Calculations on NaSbSeS [P2/m] with GGA-PBEsol (remark: doubtful: the cell and its end members may not have kept one structure) yield a mixing energy relative to NaSbSe2 and NaSbS2 in the R-3m structure of 11.19 meV/atom.